r2SCAN+rVV10 run on Hg3Te2F2 (I213) finished: net moment = 0.00 μB per atom
r²SCAN run on Y2BiO2 (Amm2) finished: net moment = 0.00 μB per atom
r²SCAN run on Nb12SnSi5C6 (P-62m) finished: net moment = 0.00 μB per atom
r2SCAN+rVV10 run on TiTaO3F3 (Pnma) finished: net moment = 0.00 μB per atom
LDA run on Mg2Ta2C3 (R-3m) finished: net moment = 0.00 μB per atom
r²SCAN run on CaSb6O4(PO4)4 (P-1) finished: net moment = 0.00 μB per atom
r2SCAN+rVV10 run on Ba2Sb (I4/mmm) (remark: the magnetic order is undecided) finished: net moment = 0.00 μB per atom
r²SCAN run on Ti4Fe3Hg3 (P4/mmm) (remark: the magnetic order is undecided) finished: net moment = 0.00 μB per atom
r²SCAN run on Pb4LaTe5 (I4/mmm) finished: net moment = 0.00 μB per atom
r2SCAN+rVV10 run on Sc2AlSb3O12 (P21/c) finished: net moment = 0.00 μB per atom
r²SCAN run on Ba3V2O8 (R-3m) finished: net moment = 0.00 μB per atom
r²SCAN run on Li4Ba2CaSi2N6 (C2/m) finished: net moment = 0.00 μB per atom
r²SCAN run on Al2PI3 (I-42d) finished: net moment = 0.00 μB per atom
r²SCAN run on Lu2Cu3AlS6 (P31m) finished: net moment = 0.00 μB per atom
r2SCANh run on calcite-type InBO3 finished: net moment = 0.00 μB per atom
rev-vdW-DF2 run on Zn8AuSb16F63 (Cm) finished: net moment = 0.00 μB per atom
vdW-DF-cx run on CsSi3BP4 (Pbcm) finished: net moment = 0.00 μB per atom
r²SCAN run on K3GdSc2O6 (C2/m) (remark: the magnetic order is undecided) finished: net moment = 0.58 μB per atom
r2SCANh run on Ge5Si3 (P-43m) finished: net moment = 0.00 μB per atom
r²SCAN run on InWMoO4 (P1) finished: net moment = 0.00 μB per atom
r2SCAN+rVV10 run on Hg7Te (P-4m2) finished: net moment = 0.00 μB per atom
r²SCAN run on AlNbTe (P4/nmm) finished: net moment = 0.00 μB per atom
r2SCAN+U run on CaYFe2O6 (P21/m) finished: net moment = 0.00 μB per atom
r²SCAN run on Ni17CuSn4Te2Se2 (P4mm) (remark: the magnetic order is undecided) finished: net moment = 0.02 μB per atom